Computed values

Crystal & Space group & Theory & Refractive index n (λ → ∞) & Electronic part of the relative permittivity (ε_el) & 589 nm refractive index & Double refraction at long wavelengths & Double refraction for 589 nm light & Abbe number \\
\hline
Fr2ScBr5 & P4/mmm & r²SCAN+rVV10 shifted to the HSE06 gap & 1.77 & 3.13 & 1.81 & 0.006 & 0.008 & 25 \\
LiCrCl4 & Imma & r²SCAN+U shifted to the HSE06 gap & 1.86 & 3.45 & 1.90 & 0.092 & 0.106 & 24 \\